According to r2SCAN meta-GGA, monoclinic Ta6O (space group C2/m, no. 12) has a formation energy of -0.6 eV per atom.

According to r2SCAN+rVV10, tetragonal ZnCdGe2P4 (space group I-4, no. 82) has a formation energy of -0.2 eV per atom.

According to r2SCAN meta-GGA, orthorhombic Zn9Pd2Ca3 (space group Immm, no. 71) has a formation energy of -0.4 eV per atom.

At the r2SCAN meta-GGA level, CuMnTiS4 (space group Imma) shows a formation energy of -1.1 eV per atom.

According to r2SCAN meta-GGA, KNa2GaS3 (space group P21/c) has a formation energy of -1.3 eV per atom.

At the r2SCAN meta-GGA level, orthorhombic Zn4Sr2Ba (space group Immm, no. 71) shows a formation energy of -0.2 eV per atom.

At the vdW-DF-cx level, Zr3N2 (space group R-3c) shows a formation energy of -1.6 eV per atom.

According to r2SCAN meta-GGA, hexagonal Be4TcNb (space group P63mc, no. 186) has a formation energy of -0.4 eV per atom.

According to r2SCAN meta-GGA, Si3As4 (space group P-43m) has a formation energy of 0.0 eV per atom.

At the r2SCAN meta-GGA level, orthorhombic Ta2HfC (space group Cmmm, no. 65) shows a formation energy of -0.5 eV per atom.

According to r2SCAN meta-GGA, rhombohedral Fe7W6 (space group R-3m, no. 166) has a formation energy of 0.1 eV per atom.

According to r2SCAN meta-GGA, CaPtGe (space group Pnma) has a formation energy of -1.0 eV per atom.

According to r2SCAN meta-GGA, Ba2Hg3Tl3 (space group Amm2) (no spin) has a formation energy of -0.4 eV per atom.

According to r2SCAN+rVV10, cubic PdSr (space group Pm-3m, no. 221) has a formation energy of -0.5 eV per atom.

According to r2SCAN meta-GGA, rhombohedral Ru2Ra3O9 (space group R-3c, no. 167) has a formation energy of -2.0 eV per atom.

At the r2SCAN+rVV10 level, trigonal palladium thiophosphate (space group P-3m1, no. 164) shows a formation energy of -0.4 eV per atom.

At the PBE0 level, CsCl-type TlI (space group Pm-3m) shows a formation energy of -0.7 eV per atom. Experiment gives TlI (Cmcm) a formation enthalpy of -124.3 kJ/mol, or -0.6441 eV/atom (298 K).

At the r2SCAN meta-GGA level, rhombohedral Ti2ScN (space group R-3m, no. 166) shows a formation energy of -1.0 eV per atom.

At the r2SCAN+rVV10 level, Bi2OS2 (space group P4/nmm) shows a formation energy of -0.8 eV per atom.

According to r2SCAN0, forsterite (Mg2SiO4) (space group Pnma) has a formation energy of -3.1 eV per atom. As measured, it has a formation enthalpy of -512.6 kcal/mol (298 K).

At the r2SCAN meta-GGA level, hexagonal IrMg3 (space group P63/mmc, no. 194) shows a formation energy of -0.3 eV per atom.

At the r2SCAN meta-GGA level, monoclinic Zn2HgTe3 (space group Cc, no. 9) shows a formation energy of -0.4 eV per atom.

At the r2SCAN meta-GGA level, monoclinic IrGaSr2O6 (space group C2/m, no. 12) shows a formation energy of -2.1 eV per atom.

At the r2SCAN+rVV10 level, K2ZrTe3 (space group P21/c) shows a formation energy of -1.2 eV per atom.

At the r2SCAN meta-GGA level, trigonal MnLaSbO6 (space group P312, no. 149) shows a formation energy of -2.4 eV per atom.

At the r2SCAN meta-GGA level, Ho3Fe4Ge4 (space group Immm) shows a formation energy of -0.5 eV per atom.

According to r2SCAN meta-GGA, Al2VO5 (space group Pnnm) has a formation energy of -3.0 eV per atom.

According to r2SCAN meta-GGA, MnCo3 (space group Pmmn) has a formation energy of 0.1 eV per atom.

At the r2SCAN meta-GGA level, tetragonal Al5Cu (space group P4/mmm, no. 123) shows a formation energy of -0.1 eV per atom.

According to HSE06+D3, tetragonal In2CuPSe2 (space group I-4m2, no. 119) has a formation energy of -0.5 eV per atom.

According to r2SCAN meta-GGA, hexagonal GaVTiN (space group P63mc, no. 186) has a formation energy of -1.1 eV per atom.

According to GGA-PBEsol, Re2N (space group P63/mmc) has a formation energy of -0.1 eV per atom. In the lab, Re2N (phase not stated) shows a formation enthalpy of 1 kcal/mol (298 K).